DFT results

compound, case, theory, remark, result
"amorphous multicomponent oxide with In, Ga and Zn cations in a mole ratio of 4:1:1", "O atom (bonded to 2 Ga and 1 Zn; 3.52 Å from the defect) at interstitial H (charge +1; as a hydroxyl; nearest metals In at 2.7 Å, In at 2.8 Å, In at 2.9 Å, In at 3.0 Å and In at 3.1 Å)", r²SCAN, "not checked against measurements; a learned potential made the glass; includes a lasting rearrangement of the glass; without the cell's charged background, about 0.2 eV higher per unit of positive charge; with the core hole its sign may differ", "O 1s binding energy shift in the initial-state approximation, relative to the O mean in the pristine film 0.23 eV; ΔE_B(O 1s, initial state) with respect to the same site in the defect-free cell -0.04 eV"
amorphous InGaZnO4 of low density (5.53 g/cm³), "O atom (bonded to 1 In, 1 Ga and 1 Zn; 2.40 Å from the defect) at an O vacancy holding one H (charge -1; as H on metal; the missing O was bonded to 3 In and 1 Ga; nearest metals Ga at 2.0 Å, In at 2.2 Å, In at 2.3 Å, In at 2.7 Å and In at 3.0 Å)", r²SCAN, "not checked against measurements; a learned potential made the glass; metals trap two of the electrons, and in HSE06 such forms are almost never as stable as charge +1; without the cell's charged background, about 0.2 eV higher per unit of positive charge; with the core hole its sign may differ", "O 1s binding energy shift in the initial-state approximation, relative to the O mean in the pristine film -0.41 eV; ΔE_B(O 1s, initial state) with respect to the same site in the defect-free cell -0.02 eV"
Ga-Zn-O in the amorphous phase (Ga:Zn at. ratio 5:1), interstitial H (charge -1), r²SCAN, "not checked against measurements; a learned potential made the glass; without the cell's charged background, about 0.2 eV higher per unit of positive charge; with the core hole its sign may differ; some sites include a lasting rearrangement of the glass; most sites probably have a lower form", "mean of 8 per-site averages of the initial-state O 1s XPS binding energy shift for oxygen within 4 Å of the defect, with respect to the same atoms in its absence -0.17 eV; initial-state ΔE_B(O 1s) (mean for the defect's O neighbors within 4 Å, referenced to the same atoms in the defect-free cell, lowest of 8 sites) -0.25 eV; initial-state O 1s ⟨E_B(with defect) − E_B(without defect)⟩ over the same O atoms within 4 Å of the defect (maximum of 8 sites) -0.06 eV"
"amorphous multicomponent oxide with In, Ga and Zn cations in a mole ratio of 2:1:3", "O atom (bonded to 4 Zn; 3.23 Å from the defect) at an O vacancy holding one H (charge -1; as H on metal; the missing O was bonded to 1 In, 2 Ga and 1 Zn; nearest metals Ga at 1.3 Å, In at 1.7 Å, Zn at 2.7 Å, Ga at 3.1 Å and Zn at 3.3 Å)", r²SCAN, "not checked against measurements; a learned potential made the glass; metals trap two of the electrons, and in HSE06 such forms are almost never as stable as charge +1; without the cell's charged background, about 0.2 eV higher per unit of positive charge; with the core hole its sign may differ", "O 1s binding energy shift in the initial-state approximation, relative to the O mean in the pristine film -0.06 eV; ΔE_B(O 1s, initial state) with respect to the same site in the defect-free cell -0.04 eV"
In2O3 with an amorphous structure, "O atom (bonded to 3 In; 1.93 Å from the defect) at an O vacancy (charge +2; the missing O was bonded to 4 In; nearest metals In at 1.9 Å, In at 2.3 Å, In at 2.6 Å, In at 2.8 Å and In at 3.0 Å)", r²SCAN, "not checked against measurements; a learned potential made the glass; without the cell's charged background, about 0.2 eV higher per unit of positive charge; with the core hole its sign may differ", "O 1s binding energy shift in the initial-state approximation, relative to the O mean in the pristine film 0.22 eV; ΔE_B(O 1s, initial state) with respect to the same site in the defect-free cell 0.40 eV"
In-Ga-O in the amorphous phase (In:Ga at. ratio 1:5), "O atom (bonded to 3 Ga; 2.93 Å from the defect) at an O vacancy (charge 0; the missing O was bonded to 1 In and 2 Ga; nearest metals In at 1.5 Å, Ga at 1.8 Å, Ga at 2.5 Å, Ga at 3.4 Å and Ga at 3.7 Å)", r²SCAN, not checked against measurements; a learned potential made the glass; with the core hole its sign may differ, "O 1s binding energy shift in the initial-state approximation, relative to the O mean in the pristine film -0.03 eV; ΔE_B(O 1s, initial state) with respect to the same site in the defect-free cell 0.20 eV"
Ga-Zn-O in the amorphous phase (Ga:Zn at. ratio 2:1), "O atom (of a hydroxyl; neighbours Zn at 1.95 Å (which has 4 O), Zn at 2.04 Å (2 O), Zn at 2.08 Å (5 O); H at 0.995 Å; 0.99 Å from the defect) at interstitial H (charge -1; as a hydroxyl; nearest metals Zn at 2.4 Å, Zn at 2.5 Å, Zn at 2.6 Å, Zn at 2.8 Å and Ga at 2.8 Å)", r²SCAN, "not checked against measurements; a learned potential made the glass; metals trap two of the electrons, and in HSE06 such forms are almost never as stable as charge +1; includes a lasting rearrangement of the glass; without the cell's charged background, about 0.2 eV higher per unit of positive charge; with the core hole its sign may differ", "O 1s binding energy shift in the initial-state approximation, relative to the O mean in the pristine film 0.42 eV; ΔE_B(O 1s, initial state) with respect to the same site in the defect-free cell 1.66 eV"
"amorphous multicomponent oxide with In, Ga and Zn cations in a mole ratio of 4:2:3", "O atom (bonded to 3 In and 1 Zn; 3.11 Å from the defect) at an O vacancy (charge +2; the missing O was bonded to 2 In, 1 Ga and 1 Zn; nearest metals Ga at 2.0 Å, In at 2.1 Å, In at 2.5 Å, Zn at 2.6 Å and Zn at 3.2 Å)", r²SCAN, "not checked against measurements; a learned potential made the glass; without the cell's charged background, about 0.2 eV higher per unit of positive charge; with the core hole its sign may differ", "O 1s binding energy shift in the initial-state approximation, relative to the O mean in the pristine film -0.43 eV; ΔE_B(O 1s, initial state) with respect to the same site in the defect-free cell 0.06 eV"
"amorphous multicomponent oxide with In, Ga and Zn cations in a mole ratio of 2:1:1", "O atom (bonded to 1 In, 1 Ga and 1 Zn; 2.77 Å from the defect) at an O vacancy (charge 0; the missing O was bonded to 3 In and 1 Ga; nearest metals In at 1.8 Å, Ga at 1.9 Å, In at 2.6 Å, In at 3.4 Å and In at 3.6 Å)", r²SCAN, not checked against measurements; a learned potential made the glass; with the core hole its sign may differ, "O 1s binding energy shift in the initial-state approximation, relative to the O mean in the pristine film -0.40 eV; ΔE_B(O 1s, initial state) with respect to the same site in the defect-free cell -0.12 eV"
"amorphous multicomponent oxide with In, Ga and Zn cations in a mole ratio of 1:3:6", "O atom (bonded to 1 In, 1 Ga and 2 Zn; 2.45 Å from the defect) at an O vacancy holding one H (charge +1; as H on metal; the missing O was bonded to 2 Ga and 2 Zn; nearest metals Ga at 1.8 Å, Ga at 2.3 Å, Zn at 2.3 Å, Zn at 2.5 Å and Zn at 3.2 Å)", r²SCAN, "not checked against measurements; a learned potential made the glass; without the cell's charged background, about 0.2 eV higher per unit of positive charge; with the core hole its sign may differ", "O 1s binding energy shift in the initial-state approximation, relative to the O mean in the pristine film 1.33 eV; ΔE_B(O 1s, initial state) with respect to the same site in the defect-free cell 0.60 eV"
Ga-Zn-O in the amorphous phase (Ga:Zn at. ratio 1:1), "O atom (bonded to 3 Ga; 2.38 Å from the defect) (the lower in shift of 2 such) at interstitial H (charge -1; as a hydroxyl; nearest metals Ga at 2.4 Å, Zn at 2.4 Å, Ga at 2.7 Å, Ga at 2.8 Å and Ga at 2.8 Å)", r²SCAN, "not checked against measurements; a learned potential made the glass; metals trap two of the electrons, and in HSE06 such forms are almost never as stable as charge +1; includes a lasting rearrangement of the glass; without the cell's charged background, about 0.2 eV higher per unit of positive charge; with the core hole its sign may differ", "O 1s binding energy shift in the initial-state approximation, relative to the O mean in the pristine film 0.27 eV; ΔE_B(O 1s, initial state) with respect to the same site in the defect-free cell -0.07 eV"
amorphous In-Ga-Zn oxide (In:Ga:Zn = 2:2:1), "O atom (bonded to 1 In, 1 Ga and 1 Zn; 3.54 Å from the defect) at interstitial H (charge +1; as a hydroxyl; nearest metals Ga at 2.4 Å, Ga at 2.4 Å, In at 2.9 Å, In at 3.1 Å and Ga at 3.1 Å)", r²SCAN, "not checked against measurements; a learned potential made the glass; without the cell's charged background, about 0.2 eV higher per unit of positive charge; with the core hole its sign may differ", "O 1s binding energy shift in the initial-state approximation, relative to the O mean in the pristine film 0.35 eV; ΔE_B(O 1s, initial state) with respect to the same site in the defect-free cell 0.14 eV"